Calculated properties

With DFT-PBEsol, we obtain for a single W adatom on Ta-substituted Cu(111) (Ta in 1/4 of the top layer) (remark: the same calculation in r2SCAN+rVV10 missed its lab check on metal adatoms; the adatom is metastable, as it's lower once it enters or rearranges the surface; the adatom is partly embedded, or the surface buckles under it; the added element's arrangement is assumed) an E_ads (vs. isolated atom, negative = bound) of -5.574 eV.